Simulation summary

hydrogenated amorphous silicon carbide (SiC:H) with 42% H (modelled as Si40C44H60), reaction Si-Si + H2S → Si-SH + H-Si of one molecule with one Si-Si bond, at one 2.39 Å bond picked as typical, with the attacked Si bonded to 1 H, 2 C and 1 Si, and the leaving Si to 2 C and 2 Si at angles of 95°, 115° and 130° to the bond, with the molecule beside it, before it reacts; r2SCAN+rVV10 (remark: the glass is a bond-switching model); q_Bader(attacked Si): 2.04 e; partial charge (Bader) on the leaving Si: 1.65 e; Bader charge on the S atom of the molecule: 0.05 e; net atomic charge of the transferred H from Bader analysis: -0.03 e
polar orthorhombic (Pca21) Hf0.5Zr0.5O2 with Zn on 3.12% of the cation sites and W on 3.12% of the cation sites, stress-free, one quasi-random Hf15Zr15ZnWO64 cell; HSE06 on r2SCAN+rVV10 geometries (remark: not checked against measurements); computed band gap Eg (counting any defect levels): 3.88 eV